Simulation summary

Calculations on Rb4NaPu3O12 (space group C2/m, monoclinic) with r²SCAN+U yield an enthalpy of formation of -2.45 eV atom⁻¹. Calculations on La4CuN (space group Pmmn) with r2SCAN meta-GGA yield an enthalpy of formation of -0.50 eV atom⁻¹. Calculations on ScIn2Br5 (space group C2/c, monoclinic) with r²SCAN+rVV10 yield an enthalpy of formation of -1.33 eV atom⁻¹. Calculations on In2SnSe4 (space group C2/m) with r²SCAN+rVV10 yield an enthalpy of formation of -0.58 eV atom⁻¹. Calculations on Au4Zn5Al (space group C2/m, monoclinic) with r2SCAN meta-GGA yield an enthalpy of formation of -0.19 eV atom⁻¹. With r2SCAN meta-GGA, we obtain for Ba2Pd3Al9 (space group C2/c, monoclinic) an enthalpy of formation of -0.51 eV atom⁻¹. With r²SCAN+rVV10, we obtain for C21H14N4 (space group P-1, triclinic) an enthalpy of formation of 0.19 eV atom⁻¹. With r2SCAN meta-GGA, we obtain for Ba2Cu4BiSb3 (space group P-4m2) an enthalpy of formation of -0.52 eV atom⁻¹. Calculations on CsCrAs2O7 (space group P2_1/c, monoclinic) with r²SCAN+U yield an enthalpy of formation of -1.82 eV atom⁻¹. Calculations on Ba2Bi3 (space group Immm, orthorhombic) with r²SCAN+rVV10 yield an enthalpy of formation of -0.95 eV atom⁻¹. Calculations on TaNbW2S8 (space group Pmm2, orthorhombic) with r²SCAN+rVV10 yield an enthalpy of formation of -1.05 eV atom⁻¹. With r²SCAN+rVV10, we obtain for BaBi4O6Cl2 (space group I4/mmm, tetragonal) an enthalpy of formation of -1.63 eV atom⁻¹. With r2SCAN meta-GGA, we obtain for Na2MgNpSe4 (space group P2/m, monoclinic) an enthalpy of formation of -1.55 eV atom⁻¹. With r2SCAN meta-GGA, we obtain for Zr4Co2In3Sn2 (space group P2/m, monoclinic) an enthalpy of formation of -0.40 eV atom⁻¹. Calculations on InSnF7 (space group P2_1/c, monoclinic) with r2SCAN meta-GGA yield an enthalpy of formation of -2.74 eV atom⁻¹. Calculations on ZrNiP (space group P-6m2, hexagonal) with r2SCAN meta-GGA yield an enthalpy of formation of -1.25 eV atom⁻¹.